Computed values

DD-PBE0 on HSE06 geometries run on wurtzite AlN [P63mc], Be on Al's site next to Hf on Al's site, charge -1, spin 1/2, about C1 symmetry, nucleus: Al with 4 N at 1.87 to 1.90 Å, 3.35 Å from the atom with the most spin (remark: the isotropic part lacks core polarization) finished: isotropic component of the aluminum-27 hyperfine interaction = 41.5 MHz, ²⁷Al dipolar hyperfine coupling b (A_∥ = a_iso + 2b) = 2.10 MHz